First-principles data

compound, space group, method, bulk modulus [GPa]
ZnMn2B2, Cmmm, DFT-r2SCAN, 159
Ba3Pd2, P63/mmc, DFT-r2SCAN, 15